First-principles data

| Crystal | Space group | System | Theory | Volume [Å³ per atom] |
|---|---|---|---|---|
| WMoS3Se | R3m, rhombohedral | ε_biax = -3% in the (0001) plane | rev-vdW-DF2 | 18 |